First-principles data

* Si0.5Ge0.5(100) surface with OH on the Si atom and H on the Ge atom of every dimer, on alternating sides of the dimer row, etch step (*Ge)(*GeH)(*Si)Si(OH) + HCl(g) → (*Ge)(*GeH)(*Si)SiCl + H2O(g) (HCl replacing OH), target Si bound before the step to O at 1.66 Å, another Si at 2.36 Å and two Ge neighbours at 2.40 and 2.47 Å, 1.66 Å bond severed, in-plane cell area 1.22 nm²: transition-state theory on HSE06-D3(BJ)//r2SCAN+rVV10 with a ωB97M-V cluster correction (remark: r2SCAN+rVV10 missed its lab check on barriers; one random arrangement of the alloy) log10(r/s⁻¹) for barrier crossing per vacant site from the gas at 1 Torr and 25 °C -6.7, log10(r/s⁻¹) for barrier crossing per vacant site from the gas at 1 Torr and 250 °C -2.9, log10(r/s⁻¹) for barrier crossing per vacant site from the gas at 1 Torr and 600 °C -0.9, log10(k/s⁻¹) for barrier crossing from the adsorbed state at 25 °C -3.1, log10(k/s⁻¹) for barrier crossing from the adsorbed state at 250 °C 3.4, log10(k/s⁻¹) for barrier crossing from the adsorbed state at 600 °C 6.9